Simulation summary

O/Al(1 ML)/Mo/Al(111) system
functional: the mean of r²SCAN and BEEF-vdW
O chemisorption energy at 1/4 ML: -4.18 eV
adsorption energy of oxygen on increasing the coverage from 1/4 to 1/2 ML: -4.46 eV
differential E_ad of O (θ from 1/2 to 1 ML): -5.19 eV
adsorbate-induced work function change at 1/4 ML: 0.05 eV
out-of-plane O vibration frequency at 1/4 monolayer: 375 1/cm
energy change on swapping the surface and subsurface layers under oxygen: 0.99 eV atom⁻¹

oxygen adsorbed on a single atomic layer of zinc on platinum (111)
functional: PET-MAD (a learned potential)
O chemisorption energy at 1/4 ML: -3.48 eV
adsorption energy of oxygen on increasing the coverage from 1/4 to 1/2 ML: -3.04 eV
differential E_ad of O (θ from 1/2 to 1 ML): -0.742 eV
out-of-plane O vibration frequency at 1/4 monolayer: 402 1/cm

O/Pt(111) system at an applied strain of +7%
functional: the mean of r²SCAN and BEEF-vdW
O chemisorption energy at 1/4 ML: -1.58 eV
adsorption energy of oxygen on increasing the coverage from 1/4 to 1/2 ML: -1.23 eV
differential E_ad of O (θ from 1/2 to 1 ML): -0.301 eV
adsorbate-induced work function change at 1/4 ML: 0.17 eV
energy change on swapping the surface and subsurface layers under oxygen: 0.00 eV atom⁻¹

oxygen on a monolayer of V on Ru(0001) at -3% strain
functional: the mean of r²SCAN and BEEF-vdW
O chemisorption energy at 1/4 ML: -5.63 eV
adsorption energy of oxygen on increasing the coverage from 1/4 to 1/2 ML: -4.80 eV
differential E_ad of O (θ from 1/2 to 1 ML): -3.57 eV
out-of-plane O vibration frequency at 1/4 monolayer: 525 1/cm

O/Ag(111) system at an applied strain of -4.5%
functional: r²SCAN (our DFT code, free layers: 2, k points: 18, layers: 6)
O chemisorption energy at 1/4 ML: -0.247 eV
adsorbate-induced work function change at 1/4 ML: 1.41 eV

oxygen on a monolayer of Os on Pt(111) at +8.95% strain
functional: the mean of r²SCAN and BEEF-vdW
O chemisorption energy at 1/4 ML: -3.41 eV
adsorption energy of oxygen on increasing the coverage from 1/4 to 1/2 ML: -3.89 eV
differential E_ad of O (θ from 1/2 to 1 ML): -1.36 eV
out-of-plane O vibration frequency at 1/4 monolayer: 361 1/cm
energy change on swapping the surface and subsurface layers under oxygen: 0.26 eV atom⁻¹

O adsorbed on a Hf/Zr/Hf(0001) sandwich structure strained by +2%
functional: PET-MAD (a learned potential)
O chemisorption energy at 1/4 ML: -7.45 eV
adsorption energy of oxygen on increasing the coverage from 1/4 to 1/2 ML: -7.00 eV
differential E_ad of O (θ from 1/2 to 1 ML): -6.54 eV
out-of-plane O vibration frequency at 1/4 monolayer: 450 1/cm

oxygen on a monolayer of Pd on Ni(111) at +3.6% strain
functional: PET-MAD (a learned potential)
O chemisorption energy at 1/4 ML: -1.36 eV
adsorption energy of oxygen on increasing the coverage from 1/4 to 1/2 ML: -1.02 eV
differential E_ad of O (θ from 1/2 to 1 ML): 1.22 eV
out-of-plane O vibration frequency at 1/4 monolayer: 502 1/cm

oxygen on a monolayer of Pb on Pb on Y(0001) at +5.5% strain
functional: the mean of r²SCAN and BEEF-vdW
O chemisorption energy at 1/4 ML: -1.56 eV
adsorbate-induced work function change at 1/4 ML: 0.22 eV
out-of-plane O vibration frequency at 1/4 monolayer: 212 1/cm
energy change on swapping the surface and subsurface layers under oxygen: 0.00 eV atom⁻¹

O_ads on Rh/Ir(111) capped with one monolayer of Mo
functional: the mean of r²SCAN and BEEF-vdW
O chemisorption energy at 1/4 ML: -4.23 eV
adsorption energy of oxygen on increasing the coverage from 1/4 to 1/2 ML: -4.18 eV
differential E_ad of O (θ from 1/2 to 1 ML): -3.72 eV
adsorbate-induced work function change at 1/4 ML: -0.15 eV
out-of-plane O vibration frequency at 1/4 monolayer: 519 1/cm
energy change on swapping the surface and subsurface layers under oxygen: 0.41 eV atom⁻¹

oxygen on a monolayer of Ir on Ir on Os(0001) at +2% strain
functional: the mean of r²SCAN and BEEF-vdW
O chemisorption energy at 1/4 ML: -1.93 eV
out-of-plane O vibration frequency at 1/4 monolayer: 458 1/cm
energy change on swapping the surface and subsurface layers under oxygen: 0.00 eV atom⁻¹

oxygen on a monolayer of Ir on Ag on W(110)
functional: BEEF-vdW (Quantum ESPRESSO)
O chemisorption energy at 1/4 ML: -2.40 eV
adsorption energy of oxygen on increasing the coverage from 1/4 to 1/2 ML: -2.18 eV
differential E_ad of O (θ from 1/2 to 1 ML): -0.758 eV
adsorbate-induced work function change at 1/4 ML: 0.02 eV
out-of-plane O vibration frequency at 1/4 monolayer: 384 1/cm